First-principles data

Task: estimate the optPBE-vdW result for a (010) film of Ge3O4 (about 12 Å thick, with Se for the outermost O).
Answer: mean density of states in a window of roughly ±0.2 eV centred on EF 0.075 states/eV per atom

Q: What does vdW-DF2 give for the (10-10) surface of trigonal Sc2Rh3Ga (P-3m1) (7.6 Å film)?
A: The mean density of states in a window of roughly ±0.2 eV centred on EF is 0.576 states/eV per atom.

Q: What does r2SCAN meta-GGA give for tetragonal Ba2Ca2Ag4Te3SF4 (I4mm)?
A: The ΔHf is -2.13 eV/atom.

Task: estimate the PET-OMAD-S (machine-learned potential) result for an Ag_Al^{0} center (next to 5 Ag, 6 Al and 1 Cu) in monoclinic Ag3Cu2Al5 (Cm) (30-atom cell, from the pure elements).
Answer: formation energy -0.29 eV

Task: estimate the r2SCAN meta-GGA result for the (001) surface of orthorhombic WNiSi (Pnma) (13.9 Å film).
Answer: electron work function 4.53 eV

Task: estimate the r2SCAN meta-GGA result for a Cr_W center (site 2 of 3) in orthorhombic NbW6Mo (Cmmm) (1 in 24).
Answer: mean density of states in a window of roughly ±0.4 eV centred on EF 0.406 states/eV per atom

Task: estimate the GGA-PBEsol result for the (110) surface of tetragonal Mg5PdCu4 (P4/mmm) (4.4 Å film).
Answer: E_surf 1.04 J m-2

Task: estimate the AM05 result for a Ta_Hf center in orthorhombic Hf2TiNbSi8 (C222) (1 in 8) (remark: doubtful: it includes the strain energy of another functional's geometry).
Answer: energy of substitution 0.04 eV